First-principles data

[r²SCAN] hexagonal SrMgSn (P63mc, #186), 119Sn Mössbauer spectroscopy: Sn Mössbauer shift δ (w.r.t. CaSnO3 or SnO2) = 1.80 mm/s, ΔEQ(Sn) = -0.27 mm/s, Vzz at the Sn nucleus = 3.26 ×10²¹ V/m², tin electric field gradient (EFG) asymmetry parameter = 0.00
[r²SCAN] TaNb12Sn3 (Pmmm): number of electrons in occupied 5p states per Sn atom = 2.8, occupied Sn 5p band center relative to the Fermi level = -3.19 eV